{"compound": "SrBi2O6", "space_group": "P-31m", "method": "PBEsol", "remark": "without LO-TO splitting", "highest phonon wavenumber at q = 0 (without LO–TO splitting) [1/cm]": 559}
{"compound": "w-BN", "space_group": "P63mc", "system": "+1.12% shear strain between [1-100] and [11-20]", "method": "HISS", "frequency of the lowest Γ-point optical mode (negative values denote imaginary frequencies) [1/cm]": 500.7}
{"compound": "hexagonal Gd2O3", "space_group": "P-3m1", "system": "applied [1-100]–[0001] shear of +3.38%", "method": "r²SCAN", "frequency of the lowest Γ-point optical mode (negative values denote imaginary frequencies) [1/cm]": 103.4}
{"compound": "HgZn4S3Te2", "space_group": "Imm2", "method": "TPSS", "remark": "doubtful: it includes the strain energy of another functional's geometry", "formation energy [eV atom⁻¹]": -0.47}